Simulation summary

CH3CHCHC(CH3)O adsorbed on Al-terminated NiAl(100)
functional: r2SCAN+rVV10//rev-vdW-DF2
remark: the same calculation in rev-vdW-DF2 missed its lab check
adsorption energy E_ads (negative = bound): -3.65 eV
E_f [CH4(g)/H2O(g)/H2(g) reference]: 2.43 eV

Ti(OiPr)4 adsorbed on hydroxylated bixbyite In2O3(111), with 3.4 bridging OH per nm², molecular adsorption, coverage 0.56 nm⁻²
functional: rev-vdW-DF2//r2SCAN+rVV10
remark: not checked against measurements
adsorption energy (negative if bound): -1.81 eV

CO2 adsorbed on Rh(211) precovered with 5.6 CO per nm², 1.07 nm² cell
functional: rev-vdW-DF2
remark: this method missed its lab check on clean surfaces
adsorption energy E_ads (negative = bound): -0.31 eV

XeF2 on OH/H-terminated Ge(100)-(2×1), one of each per dimer, with the OH groups all on one side of the dimer row, molecular adsorption, coverage 0.78 nm⁻²
functional: HSE06-D3//r2SCAN+rVV10
remark: not checked against measurements; at best metastable, as a reacted form is lower in r2SCAN+rVV10
adsorption energy (negative if bound): -0.46 eV

WCl5 on free-standing monolayer MoS2 with 1/16 of the top-layer S atoms removed, molecular adsorption, coverage 0.72 nm⁻²
functional: r2SCAN+rVV10
remark: not checked against measurements; at best metastable, as a reacted form is lower in r2SCAN+rVV10
adsorption energy (negative if bound): -0.58 eV

Si2H6 adsorbed on the Ir(211) surface precovered with 12.8 × 10^14 F atoms/cm², surface cell area 1.09 nm²
functional: optB88-vdW//rev-vdW-DF2
remark: the same calculation in rev-vdW-DF2 missed its lab check on clean surfaces; the layer rearranges into a higher form than its reference, and a lower one may exist; a pose with a barely broken bond is lower; an adsorbed state may be short-lived; it may split as it lands
adsorption energy E_ads (negative = bound): -1.04 eV

RuCp2 adsorbed on bare amorphous HfO2, coverage 0.84 per nm², intact
functional: HSE06-D3//r2SCAN+rVV10
remark: not checked against measurements; one small patch, and a learned potential made the glass
adsorption energy (negative if bound): -1.27 eV

C6H6 adsorbed on Mo(321) precovered with 16.2 O per nm², 1.11 nm² cell
functional: optB88-vdW//rev-vdW-DF2
remark: the same calculation in rev-vdW-DF2 missed its lab check on clean surfaces
adsorption energy E_ads (negative = bound): -0.82 eV

N2 adsorption complex on an isolated two-dimensional WS2 single layer, molecular adsorption, coverage 0.72 nm⁻²
functional: HSE06-D3//r2SCAN+rVV10
remark: not checked against measurements
adsorption energy (negative if bound): -0.15 eV

pyridine adsorbed on bare Ru(10-10), coverage 1.09 per nm², intact
functional: rev-vdW-DF2
remark: the same calculation in r2SCAN+rVV10 missed its lab check
adsorption energy (negative if bound): -2.94 eV

Ru(EtCp)2 adsorbed on fluorinated anatase TiO2(101), with 5.2 terminal F and 5.2 bridging F per nm², molecular adsorption, coverage 0.86 nm⁻²
functional: HSE06-D3//r2SCAN+rVV10
remark: not checked against measurements; the program warned about an electronic state; the gap nearly closes, so it's sensitive to the cell and method
adsorption energy (negative if bound): -1.01 eV

AlHMe2 adsorbed on Si(111), with one H on each top Si atom, molecular adsorption, coverage 0.87 nm⁻²
functional: ωB97M-V//r2SCAN+rVV10
remark: not checked against measurements; counts from the monomer, though the vapour can be largely dimers
adsorption energy (negative if bound): -0.49 eV

RuF5 on Ru/Si-terminated RuSi(110) (CsCl type) with 10.3 F/nm² precoverage, surface cell area 0.97 nm²
functional: optB88-vdW//rev-vdW-DF2
remark: the same calculation in rev-vdW-DF2 missed its lab check on clean surfaces; the surface itself rearranges; the layer rearranges into a lower form than its reference; an adsorbed state may be short-lived; the layer has a lower arrangement that the search missed; the search may have missed a lower arrangement of the layer; may include a further rebuilding of the surface; the layer is metastable
adsorption energy E_ads (negative = bound): -4.21 eV

CoCl2 on CoSi2(111) with Si termination and an I precoverage of 6.3 per nm², surface cell area 1.12 nm²
functional: optB88-vdW//rev-vdW-DF2
remark: the same calculation in rev-vdW-DF2 missed its lab check on clean surfaces; the layer rearranges into a lower form than its reference
adsorption energy E_ads (negative = bound): -2.54 eV
change in E_ads with respect to the pristine surface (positive = less strongly bound): 0.83 eV

trisilylamine adsorbate on a bare copper(100) surface, molecular adsorption, coverage 0.99 nm⁻²
functional: rev-vdW-DF2
remark: the same calculation in r2SCAN+rVV10 missed its lab check; at best metastable, as a reacted form is lower in r2SCAN+rVV10
adsorption energy (negative if bound): -0.96 eV

HNMe2 adsorbed on α-cristobalite SiO2(101) with 4.9 NH2 per nm², molecular adsorption, coverage 0.61 nm⁻²
functional: RPBE-D3//r2SCAN+rVV10
remark: not checked against measurements; the surface is metastable, as it has a lower form
adsorption energy (negative if bound): -0.55 eV